Simulation summary

Formula, Space group, Case, Method, Remark, Result, measured
Cu4In3Bi, "Cm, monoclinic", -, r2SCAN, -, computed band gap 0.0 eV, -
Y4NO3, Pm-3m, -, LDA, -, density of states within about 0.2 eV of the Fermi level 0.286 states/eV per atom, -
In3GaAs3Sb, Amm2, -, r2SCAN, -, bulk modulus 55 GPa, -
TaW2, P63/mmc, -, SevenNet-0 (machine-learned potential), -, bulk modulus 249 GPa, -
tin ditelluride (SnTe2), "P6_3mc, hexagonal", -3% [0001] uniaxial strain, rMS-RPBEl, doubtful, density of states within about 0.2 eV of the Fermi level 0.429 states/eV per atom, -
Hg4SnTe4Se, "Cm, monoclinic", -, HSE06, -, mean distance from the Hg site to its 4 nearest neighbours 2.823 Å, -
AgZnNbO4, "I-4, tetragonal", (001)-plane biaxial strain: +0.75%, r2SCAN, -, electron effective mass 0.61 m_e, -
strontium plumbate (SrPbO3), "Pm-3m, cubic", -, PBEsol, -, bulk modulus 121 GPa, -
In2PAs, "Pm, monoclinic", (001)-plane biaxial strain: +0.8%, GFN1-xTB (tight binding), -, "energy relative to the unstrained cell 1.025 meV/atom; mean in-plane stress, positive in tension 0.758 GPa", -
K2TaBr6, "Fm-3m, cubic", -, MS0, -, computed band gap 0.0 eV, -
NiNa2Mn2O6, R3, -, r2SCAN, -, largest spin moment on one atom 2.831 μB, -
manganese diselenide (MnSe2), "P-3m1, trigonal", magnetic moments in a 120° spiral, rev-vdW-DF2, -, mean distance to the nearest neighbour 2.459 Å, -
CuIn2PtO6, "R3, rhombohedral", using the CuBi2PtO6 cell parameters, PBEsol+DMFT, -, computed band gap 2.1 eV, -
Bi2Ge2O7, Fd-3m, -1.2% uniaxial strain along [001], PBEsol, -, "hole mass (harmonic mean over directions) 2.447 m_e; energy relative to the unstrained cell 1.351 meV/atom; uniaxial stress, positive in tension -2.751 GPa", -
La2TiGeO7, "Cmc2_1, orthorhombic", -, r2SCAN, doubtful, hole mass (harmonic mean over directions) 4.491 m_e, -
BaBe2ZnB2O6F2, "P-3, trigonal", pressurized to 2 GPa, HSE06, -, volume 10 Å³/atom, -
Mn5CoNi, "R3m, rhombohedral", (0001)-plane biaxial strain: -1%, HSE06, -, volume 10 Å³/atom, -
NiAg6, "I4/mmm, tetragonal", -, HISS, -, density of states within about 0.2 eV of the Fermi level 0.232 states/eV per atom, -
lutetium iodide (LuI3), "P6_3/m, hexagonal", +3.6% shear deformation between [0001] and [11-20], r²SCAN+D3(BJ), -, computed smallest direct gap 2.734 eV, unstrained LuI3 (R-3): band gap 4.2 eV
Zr2PtS6, "P-3m1, trigonal", -, rev-vdW-DF2, -, electron effective mass 0.57 m_e, -
In3Ga3AsN5, "Pm, monoclinic", -, HSEsol, -, computed band gap 1.1 eV, -
BaSr3O8, "Pmm2, orthorhombic", +2.25% shear deformation between [001] and [100], evGW0@r²SCAN, -, computed band gap 5.4 eV, -
Zr2Ir2SnAl, "P-6m2, hexagonal", -, PET-OMAD-S (machine-learned potential), -, formation energy -0.7 eV/atom, -
Sn2Cd3Se2Te3, Imm2, on the lattice of Sn2Ge3Se2Te3, PBEsol, -, mean distance to the nearest neighbour 2.910 Å; mean distance from the Cd site to its 6 nearest neighbours 2.960 Å, -
SrZn2InGe, "I4mm, tetragonal", -, PET-OMAD-S (machine-learned potential), without LO-TO splitting, highest zone-center phonon 191 cm-1, -
K2Cu, "P6/mmm, hexagonal", -, PBEsol, -, volume 34 Å³/atom, -
BaPt2BiSb, "P2_1/m, monoclinic", using the BaAu2BiSb cell parameters, r2SCAN, -, computed band gap 0.0 eV, -
W3ReS8, "P-6m2, hexagonal", -, r²SCAN+D3(BJ), -, lattice constant a 3.179 Å; lattice constant c 24.58 Å; density 7.671 g/cm³; mean distance to the nearest neighbour 2.401 Å; shortest distance from S to its first shell of neighbours 2.382 Å; longest distance from S to its first shell of neighbours 2.408 Å, -
GaSnBi2, "Fm-3m, cubic", -, HSE06, -, computed band gap 0.0 eV, -
BaCu2O3, Cmmm, -0.5% biaxial strain in the (001) plane, HSE06, -, density of states within about 0.2 eV of the Fermi level 0.181 states/eV per atom, -
Ag7Ni2Sn2Sb, "P-3m1, trigonal", pressurized to 12 GPa, PBEsol, -, volume 16 Å³/atom, -
Fe14AlSi, "Cmmm, orthorhombic", -, PBEsol, -, magnetic moment 1.7 μB/atom, -